| Crystal | Symmetry | Case | Functional | Median mean free path of heat carriers [nm] | Median speed of heat-carrying phonons [km s⁻¹] | Median relaxation time τ of the heat carriers [ps] |
|---|---|---|---|---|---|---|
| tetragonal ytterbium(III) phosphate | I4_1/amd | T/K = 300 | DFT-r2SCAN | 65 | 3.3 | 20 |
| cubic MgTiRhGa | F-43m | T/K = 300 | DFT-r2SCAN | 22 | 2.8 | 7.2 |
| orthorhombic V2SiO4 | Pnma | T/K = 300 | r²SCAN+U | 86 | 3.9 | 19 |
| ThOS | P4/nmm | at 600 K | DFT-r2SCAN | 17 | 2.6 | 6.6 |
| trigonal calcium magnesium nitride | P-3m1 | T/K = 600 | DFT-r2SCAN | 9.6 | 5.2 | 1.8 |
| vacancy-ordered double perovskite rubidium hexachloropalladate(IV) | Fm-3m | T/K = 300 | r²SCAN+rVV10 | 12 | 1.7 | 6.3 |
| Sc3AsTe3 | P21/m | at 300 K | r²SCAN+rVV10 | 42 | 1.8 | 23 |
| monoclinic IrPTe | P2_1/c | T/K = 300 | DFT-r2SCAN | 140 | 2.4 | 60 |
| triclinic MgV4O10 | P-1 | T/K = 600 | r²SCAN+U | 20 | 3.5 | 5.0 |
| monoclinic barium fluorozirconate | P2_1/c | T/K = 300 | DFT-r2SCAN | 4.7 | 1.8 | 2.7 |
| orthorhombic Cd2BeO3 | Cmc2_1 | T/K = 600 | DFT-r2SCAN | 27 | 2.4 | 8.4 |
| rhombohedral Ba7Ti2Nb4O21 | R-3m | T/K = 600 | DFT-r2SCAN | 11 | 2.7 | 3.8 |